DFT results

- alpha-cristobalite SiO2(101) with 4.9 surface hydroxyls per nm² present as single silanols, reaction Mo(CO)6 → Mo(CO)5* + CO, at a gas pressure of 10 Pa, in a 1.63 nm² simulation cell: transition-state theory on HSE06-D3(BJ)//r2SCAN+rVV10 (remark: r2SCAN+rVV10 missed its lab check on sticking probabilities) Arrhenius activation energy at 250 °C, relative to the adsorbed state 1.32 eV, log10[k(250 °C)/s⁻¹] for the adsorbed precursor state reacting 0.2, log10 of the reverse rate constant in s⁻¹ at 250 °C 5.8, log10 of the reaction probability at 250 °C -11.6
- clean (110) facet of W, tris(tert-butoxy)(hydroxy)silane adsorbed on a full inhibitor layer of (dimethylamino)trimethylsilane (bound by SiMe3(NMe2) → SiC5H14N* + ½ H2; 2.0 per nm²), at a gas pressure of 10 Pa, in a 1.48 nm² simulation cell: transition-state theory on rev-vdW-DF2//r2SCAN+rVV10 (remark: not checked against measurements; with estimated vibrations) log10 θ_eq of the intact molecule at 250 °C, neglecting reactions -9.1
- bare TiN(100) slab, reaction [C6H9]* + RuO4 → [C6H9]O2RuO2* at a full inhibitor layer of 1-hexyne (bound by BuCCH → C6H9* + ½ H2; 5.6 per nm²), lateral cell area: 1.78 nm²: r2SCAN+rVV10 (remark: not checked against measurements; its electronic state is in doubt; other bonds change too; the top may be a constrained point on the way into the layer) ΔE‡ relative to the separated reactants -0.69 eV
- non-crystalline HfO2 with 6.7 surface OH groups per square nanometer, reaction O-H* + Hf(MeCp)2Me2 → O-Hf(MeCp)2Me* + CH4 (Hf(MeCp)2Me2 = dimethylbis(methylcyclopentadienyl)hafnium) at a full inhibitor layer of acetylacetone (enol) (bound by Hacac + OH* → C5H7O2* + H2O; 3.3 per nm²), at a gas pressure of 10 Pa, in a 1.19 nm² simulation cell: transition-state theory on HSE06-D3(BJ)//r2SCAN+rVV10 (remark: not checked against measurements; from a constrained structure, not a true saddle; one patch of a glass that a learned potential made; with estimated vibrations) log10[k(250 °C)/s⁻¹] for the adsorbed precursor state reacting -24.4
- bare C54-TiSi2(001), reaction Mo(PhEt)2 → C16H19Mo* + H* (by C-H scission; Mo(PhEt)2 = bis(ethylbenzene)molybdenum), 1.57 nm² cell: r2SCAN+rVV10 (remark: this method missed its lab check on barriers; a higher saddle may lie on the way; crowded by its periodic images; the adsorbed molecule has a nearly broken bond; the slab has a lower form) barrier height measured from the adsorbed state 0.42 eV
- GaN(0001) with 0.75 ML OH + 0.25 ML H2O on the surface Ga atoms, reaction MoF6 → MoF5* + F*, lateral cell area: 1.05 nm²: r2SCAN+rVV10 (remark: other bonds change too; the polar slab has an unscreened field; the saddle may be that of another motion; the slab has a lower form) q_B(reacting H, TS) from Bader charge analysis 0.64 e, q_B(reacting O, TS) from Bader charge analysis -1.22 e, q_B(reacting Mo, TS) from Bader charge analysis 3.19 e
- amorphous Si3N4 surface with 4.3 F atoms and 4.3 NH groups per nm², reaction Ru(PhEt)(Et-chd) → Ru(PhEt)* + Et-chd (Ru(PhEt)(Et-chd) = (1-ethyl-1,4-cyclohexadiene)(ethylbenzene)ruthenium), at a gas pressure of 10 Pa, in a 1.16 nm² simulation cell: transition-state theory on optB88-vdW//r2SCAN+rVV10 (remark: not checked against measurements; its edge-sharing tetrahedra may be unusually reactive; one patch of a glass that a learned potential made; the slab has a lower form) log10(k_des/s⁻¹) of the gaseous product at 250 °C 11.7
- OH/H-terminated Si0.5Ge0.5(100) (Si-OH and Ge-H on every dimer, alternating from side to side along the row), reaction MoO2Cl2 → MoOCl2(H)* + O* (in which the surface's Si-Ge bond parts, with what it took from the surface in brackets, with further changes of bonds), lateral cell area: 1.22 nm²: r2SCAN+rVV10 (remark: one random arrangement of the alloy; other bonds change too) O-Si distance of the bond formed in the reaction, in the product geometry 1.67 Å
- a-MoO3 with 4.1 OH/nm² (Mo native oxide model), reaction [C2H5O]* + Ru(tmm)(CO)3 → [C2H5O]Ru(tmm)(CO)2* + CO (Ru(tmm)(CO)3 = tricarbonyl(trimethylenemethane)ruthenium) at a full inhibitor layer of ethanol (bound by EtOH + OH* → C2H5O* + H2O; 3.4 per nm²), less one molecule per cell,, lateral cell area: 1.46 nm²: HSE06-D3(BJ)//r2SCAN+rVV10 (remark: not checked against measurements; one patch of a glass that a learned potential made) energy change of reaction from isolated reactants to adsorbed products 1.08 eV, ΔE_r for non-interacting reactants going to non-interacting products 1.30 eV
- amorphous Al2O3 with 7.2 OH per nm², carrying the product of O-H* + RuCpEt(CO)2 → O-RuEt(CO)2* + CpH, H2 adsorbed, lateral cell area: 1.11 nm²: ωB97M-V//r2SCAN+rVV10 (remark: not checked against measurements; one patch of a glass that a learned potential made; the precursor's own reaction is doubtful; the slab has a lower form) adsorption energy for molecular (undissociated) adsorption, negative if favourable -0.07 eV
- amorphous WO3 with 4.1 OH/nm² (model of the native oxide on W), reaction Mo(PhEt)2 → C16H19Mo* + H* (by C-H scission; Mo(PhEt)2 = bis(ethylbenzene)molybdenum), at a gas pressure of 10 Pa, in a 1.46 nm² simulation cell: transition-state theory on rev-vdW-DF2//r2SCAN+rVV10 (remark: this method missed its lab check on sticking probabilities; a lower path may exist; an electron probably moves on adsorption; an upper limit; one patch of a glass that a learned potential made; the adsorbed molecule is an ion; with estimated vibrations) log10[k(250 °C)/s⁻¹] for the adsorbed precursor state reacting -21.2
- hydroxylated (0001) face of hexagonal La2O3 at an areal OH density of 10.0 nm⁻², reaction Ru(tmm)(CO)3 → Ru(tmm)(CO)2* + CO (Ru(tmm)(CO)3 = tricarbonyl(trimethylenemethane)ruthenium), lateral cell area: 1.20 nm²: optB88-vdW//r2SCAN+rVV10 (remark: not checked against measurements; other bonds change too; the slab has a lower form; the surface has many forms, and lower ones may exist) energy change of reaction from isolated reactants to adsorbed products 0.48 eV, ΔE_r for non-interacting reactants going to non-interacting products 0.67 eV, ΔE_des (gaseous product) 0.19 eV
- clean (10-10) facet of Ru, full inhibitor layer of (dimethylamino)trimethylsilane (bound by SiMe3(NMe2) → SiC5H14N* + ½ H2), 0.92 nm² supercell, coverage of 2.2 molecules/nm²: r2SCAN+rVV10 (remark: this method missed its lab check on layers' densities and losses) layer-averaged reaction energy per molecule -1.18 eV
- clean (111) facet of Cu, tris(dimethylamino)silane adsorbed on a full inhibitor layer of butanethiol (bound by BuSH → C4H9S* + ½ H2; 6.1 per nm²), at a gas pressure of 10 Pa, in a 1.48 nm² simulation cell: transition-state theory on r2SCAN+rVV10 (remark: not checked against measurements; with estimated vibrations) log10 θ_eq of the intact molecule at 250 °C, neglecting reactions -11.0
- (NH2 + H)/Si(100)-(2×1) (1 NH2 and 1 H per dimer, all NH2 on the same side of the row), HfCl4 adsorbed on a full inhibitor layer of butanethiol (bound by BuSH + NH2* → C4H9S* + NH3; 3.4 per nm²), less one molecule per cell,, at a gas pressure of 10 Pa, in a 1.18 nm² simulation cell: transition-state theory on ωB97M-V//r2SCAN+rVV10 (remark: not checked against measurements; with estimated vibrations) log10 θ_eq of the intact molecule at 250 °C, neglecting reactions 0.0
- bare cubic TaN(100), distorted, MoO2Cl2 adsorbed on a full inhibitor layer of bis(dimethylamino)dimethylsilane (bound by SiMe2(NMe2)2 → SiC4H12N* + C2H6N*; 1.3 per nm²), 1.54 nm² cell: transition-state theory on r2SCAN+rVV10 (remark: not checked against measurements; its electronic state is in doubt; the ideal slab's distortion is peculiar to this cell; with estimated vibrations) Arrhenius activation energy of molecular desorption at 400 °C 5.34 eV, log10 of the prefactor of molecular desorption in s⁻¹ at 400 °C 19.8, 250 °C rate constant for desorption as the intact molecule, as log10(k/s⁻¹) -31.7, 400 °C rate constant for desorption as the intact molecule, as log10(k/s⁻¹) -20.2, 550 °C rate constant for desorption as the intact molecule, as log10(k/s⁻¹) -13.0
- (2×1)-O/Mo(110) with 1/2 ML of O at 3-fold sites, inhibitor layer of aniline (bound by aniline → C6H6N* + ½ H2), lateral cell area: 1.82 nm²: rev-vdW-DF2//r2SCAN+rVV10 (remark: r2SCAN+rVV10 missed its lab check on layers' densities and losses) saturation uptake per unit area, until sites run out or further molecules gain over 0.7 eV less than the first 3.9 molecules per nm²
- model ruthenium native oxide, disordered RuO2 on Ru(0001), OH density 3.8 per nm², reaction [C5H7O2]* + Ru(tmm)(CO)3 → [C5H7O2]Ru(tmm)(CO)2* + CO (Ru(tmm)(CO)3 = tricarbonyl(trimethylenemethane)ruthenium) at a full inhibitor layer of acetylacetone (enol) (bound by Hacac + OH* → C5H7O2* + H2O; 2.5 per nm²), lateral cell area: 1.57 nm²: r2SCAN+rVV10 (remark: one patch of a glass that a learned potential made) reacting Ru···O separation at the transition state 2.77 Å, reacting Ru···C separation at the transition state 2.72 Å
- bare Cu(111) versus 4H-SiC(0001), with one OH on each top Si atom, initial uptake of methoxo(methyl)bis(methylcyclopentadienyl)hafnium with no inhibitor, p_precursor = 10 Pa: transition-state theory on rev-vdW-DF2//r2SCAN+rVV10 (no better than guessing on published processes) (remark: this method missed its lab check on sticking probabilities; first steps on ideal surfaces, not a film's selectivity; the limits are for a further step that takes 1 s or no time; this approach missed its lab check on selectivity; uptake on Cu(111) may be too high; uptake on hydroxylated SiC may be too low) lower limit of log10 of the uptake rate on Cu(111) over that on hydroxylated SiC at 150 °C 3.8, lower limit of log10 of the uptake rate on Cu(111) over that on hydroxylated SiC at 250 °C 3.3, lower limit of log10 of the uptake rate on Cu(111) over that on hydroxylated SiC at 350 °C 3.0, upper-bound log₁₀ uptake-rate ratio, Cu(111)/hydroxylated SiC, at 150 °C 12.1, upper-bound log₁₀ uptake-rate ratio, Cu(111)/hydroxylated SiC, at 250 °C 10.0, upper-bound log₁₀ uptake-rate ratio, Cu(111)/hydroxylated SiC, at 350 °C 8.6
- amorphous Si2N2O with 1.7 NH2, 3.4 OH and 3.4 NH per nm², reaction Mo(PhEt)2 → Mo(PhEt)* + PhEt (Mo(PhEt)2 = bis(ethylbenzene)molybdenum), 1.18 nm² cell, gas at 10 Pa: transition-state theory on optB88-vdW//r2SCAN+rVV10 (remark: r2SCAN+rVV10 missed its lab check on sticking probabilities; a lower path may exist; a spin crossing wasn't calculated; a structure isn't fully relaxed; crowded by its periodic images; its edge-sharing tetrahedra may be unusually reactive; one patch of a glass that a learned potential made; the products lie above the transition state; the saddle may be that of another motion; the slab has a lower form; with estimated vibrations) log10[k(250 °C)/s⁻¹] for the adsorbed precursor state reacting -14.3
- H-passivated Ge(100)-2×1 with each dimer atom bonded to one H, reaction Ge-H* + MoOCl4 → Ge-Cl* + MoHOCl3, at a gas pressure of 10 Pa, in a 1.28 nm² simulation cell: transition-state theory on optB88-vdW//r2SCAN+rVV10 (remark: r2SCAN+rVV10 missed its lab check on sticking probabilities) log10 of the reverse rate constant in s⁻¹ at 250 °C 10.2, log10 of the reaction probability at 250 °C -1.9
- clean NiSi(010) (Pnma setting, b the shortest axis), bis(ethylcyclopentadienyl)ruthenium adsorbed, lateral cell area: 1.13 nm²: transition-state theory on optB88-vdW//r2SCAN+rVV10 (remark: not checked against measurements; crowded by its periodic images; the adsorbed molecule has a nearly broken bond; the slab has a lower form) Arrhenius activation energy of molecular desorption at 250 °C 1.95 eV, 150 °C rate constant for desorption as the intact molecule, as log10(k/s⁻¹) -4.7, 250 °C rate constant for desorption as the intact molecule, as log10(k/s⁻¹) -0.2, 350 °C rate constant for desorption as the intact molecule, as log10(k/s⁻¹) 2.8, 450 °C rate constant for desorption as the intact molecule, as log10(k/s⁻¹) 4.9